formula  system  method  remark  result
clean m-HfO<sub>2</sub>(-111)  N atom (in C8H24N4Ta; bonded to 2 C and Ta; N-C 1.46 Å, N-Ta 1.99 Å) of the adsorbed product of the step Ta(NMe2)5 → Ta(NMe2)4* + NMe2*, areal coverage of 0.76 per square nanometer  HSE06 ΔSCF on r2SCAN+rVV10 geometries  its lab check passed, but had no case like this; the product may have lower forms  N 1s BE (vs. E<sub>vac</sub> of the adsorbate-free surface, one-point calibration to experiment) 403.85 eV
clean β-Si<sub>3</sub>N<sub>4</sub>(10-10) slab  surface N atom (bonded to 3 Si; 2.0 Å below the adsorbate-free surface's top heavy atom; N-Si 1.72 to 1.75 Å) beside reacted SiH4 (split into SiH3 (on N) and H (on Si)), areal coverage of 0.76 per square nanometer  HSE06 ΔSCF on r2SCAN+rVV10 geometries  its lab check passed, but had no case like this; other products may be lower  N 1s BE (vs. E<sub>vac</sub> of the adsorbate-free surface, one-point calibration to experiment) 402.81 eV; N 1s chemical shift referenced to the substrate's own N 1s line -0.78 eV